amorphous In-Ga-Zn oxide (In:Ga:Zn = 1:1:2), O atom (bonded to 1 In and 2 Ga; 3.28 Å from the defect) at interstitial H (charge -1; as H on metal; nearest metals Ga at 1.6 Å, Zn at 2.1 Å, Zn at 3.0 Å, In at 3.2 Å and Zn at 3.3 Å) by HSE06 on r2SCAN geometries (remark: such values missed their lab check; a learned potential made the glass; usually not the lowest form at this charge; includes a lasting rearrangement of the glass) -> ¹⁷O C_Q 5.34 MHz
amorphous Ga-Zn oxide (Ga:Zn = 1:1), O atom (neighbours Ga at 1.78 Å (which has 4 O), Ga at 1.82 Å (3 O); 3.84 Å from the defect) at an O vacancy holding one H (charge -1; as H on metal; the missing O was bonded to 2 Ga and 2 Zn; nearest metals Zn at 1.9 Å, Ga at 2.1 Å, Ga at 2.1 Å, Zn at 2.2 Å and Zn at 3.2 Å) by LAK on r2SCAN geometries (remark: such values missed their lab check; a learned potential made the glass; metals trap two of the electrons, and in HSE06 such forms are almost never as stable as charge +1) -> ¹⁷O C_Q 4.26 MHz, EFG asymmetry parameter η 0.53
low-density amorphous InGaZnO4 (5.24 g/cm³), O atom (bonded to 2 In and 1 Zn; 2.69 Å from the defect) at interstitial H (charge -1; as H on metal; nearest metals In at 1.8 Å, Zn at 2.0 Å, Zn at 2.4 Å, Zn at 2.5 Å and In at 3.2 Å) by LAK on r2SCAN geometries (remark: such values missed their lab check; a learned potential made the glass; usually not the lowest form at this charge) -> ¹⁷O C_Q 4.93 MHz
amorphous multicomponent oxide with In, Ga and Zn cations in a mole ratio of 3:1:1, O atom (bonded to 2 In and 1 Zn at 1.94 to 2.14 Å), quenched structure 1, no defects by r2SCAN with semicore states (remark: such values missed their lab check; a learned potential made the glass) -> ¹⁷O C_Q -4.98 MHz
amorphous In-Ga-Zn oxide (In:Ga:Zn = 4:2:3), O atom (bonded to 1 In, 1 Ga and 1 Zn; 3.17 Å from the defect) at an O vacancy (charge 0; the missing O was bonded to 1 In, 1 Ga and 1 Zn; nearest metals In at 1.4 Å, Zn at 1.9 Å, Zn at 2.7 Å, Ga at 3.1 Å and In at 3.4 Å) by DFT (r2SCAN) (remark: such values missed their lab check; a learned potential made the glass) -> ¹⁷O C_Q 4.36 MHz, EFG asymmetry parameter η 0.52
amorphous In-Ga oxide (In:Ga = 3:1), O atom (bonded to 3 In and 1 Ga; 2.94 Å from the defect) at interstitial H (charge +1; as a hydroxyl; nearest metals In at 2.6 Å, In at 2.7 Å, In at 2.8 Å, In at 2.9 Å and In at 3.0 Å) by HSE06 on r2SCAN geometries (remark: such values missed their lab check; a learned potential made the glass; includes a lasting rearrangement of the glass) -> ¹⁷O C_Q 2.53 MHz
amorphous multicomponent oxide with In, Ga and Zn cations in a mole ratio of 2:1:1, O atom (bonded to 2 In and 1 Ga; 3.12 Å from the defect) at an O vacancy (charge 0; the missing O was bonded to 3 In and 1 Ga; nearest metals In at 1.8 Å, Ga at 1.9 Å, In at 2.6 Å, In at 3.4 Å and In at 3.6 Å) by HSE06 on r2SCAN geometries (remark: such values missed their lab check; a learned potential made the glass) -> ¹⁷O C_Q 4.78 MHz
amorphous In2O3, O atom (bonded to 4 In; 3.27 Å from the defect) at an O vacancy (charge +2; the missing O was bonded to 3 In; nearest metals In at 2.5 Å, In at 2.7 Å, In at 2.8 Å, In at 2.9 Å and In at 3.6 Å) by DFT (r2SCAN) (remark: such values missed their lab check; a learned potential made the glass) -> ¹⁷O C_Q -2.14 MHz, EFG asymmetry parameter η 0.34
Ga2O3 (amorphous), O atom (bonded to 3 Ga; 2.15 Å from the defect) at an O vacancy (charge 0; the missing O was bonded to 3 Ga; nearest metals Ga at 1.3 Å, Ga at 1.7 Å, Ga at 2.4 Å, Ga at 3.3 Å and Ga at 3.7 Å) by DFT (r2SCAN) (remark: such values missed their lab check; a learned potential made the glass) -> ¹⁷O C_Q 6.17 MHz, EFG asymmetry parameter η 0.37
amorphous InZnO_x (In/Zn = 1/3), O atom (bonded to 2 In and 2 Zn; 3.51 Å from the defect) at interstitial H (charge -1; as H on metal; nearest metals Zn at 1.6 Å, Zn at 1.7 Å, In at 2.7 Å, Zn at 2.7 Å and In at 2.8 Å) by DFT (r2SCAN) (remark: such values missed their lab check; a learned potential made the glass; usually not the lowest form at this charge) -> ¹⁷O C_Q 3.61 MHz, EFG asymmetry parameter η 0.57
amorphous In-Ga-Zn oxide (In:Ga:Zn = 3:1:2), O atom (bonded to 1 In, 1 Ga and 2 Zn at 1.87 to 2.38 Å), defect-free, quenched sample 7 by r2SCAN with semicore states (remark: such values missed their lab check; a learned potential made the glass) -> ¹⁷O C_Q 2.09 MHz
amorphous multicomponent oxide with In, Ga and Zn cations in a mole ratio of 2:1:2, O atom (bonded to 2 In and 1 Zn; 3.48 Å from the defect) at an O vacancy (charge +2; the missing O was bonded to 2 In and 2 Zn; nearest metals In at 2.4 Å, Zn at 2.7 Å, In at 2.8 Å, Zn at 3.2 Å and In at 3.6 Å) by DFT (r2SCAN) (remark: such values missed their lab check; a learned potential made the glass; includes a lasting rearrangement of the glass) -> ¹⁷O C_Q -4.30 MHz, EFG asymmetry parameter η 0.68
amorphous InZnO_x (In/Zn = 5/1), O atom (bonded to 4 In at 2.12 to 2.29 Å), quenched structure 1, no defects by LAK on r2SCAN geometries (remark: such values missed their lab check; a learned potential made the glass) -> ¹⁷O C_Q 2.00 MHz
amorphous InGaO_x (In/Ga = 1/1), O atom (bonded to 4 In at 2.18 to 2.30 Å), quenched structure 4, no defects by DFT (r2SCAN) (remark: such values missed their lab check; a learned potential made the glass) -> ¹⁷O C_Q 4.45 MHz, EFG asymmetry parameter η 0.26
amorphous InGaO_x (In/Ga = 1/2), O atom (bonded to 2 In and 1 Ga at 1.84 to 2.21 Å) (the lower in coupling of 2 such), quenched structure 2, no defects by DFT (r2SCAN) (remark: such values missed their lab check; a learned potential made the glass) -> ¹⁷O C_Q 4.67 MHz, EFG asymmetry parameter η 0.48
amorphous multicomponent oxide with In, Ga and Zn cations in a mole ratio of 1:3:2, O atom (of a hydroxyl; neighbours Ga at 2.01 Å (which has 5 O), Zn at 2.14 Å (4 O), In at 2.33 Å (6 O); H at 0.985 Å; 0.98 Å from the defect) at interstitial H (charge +1; as a hydroxyl; nearest metals Ga at 2.5 Å, Zn at 2.7 Å, In at 2.8 Å, Ga at 3.4 Å and Ga at 3.4 Å) by HSE06 on r2SCAN geometries (remark: such values missed their lab check; a learned potential made the glass) -> ¹⁷O C_Q -5.09 MHz, EFG asymmetry parameter η 0.35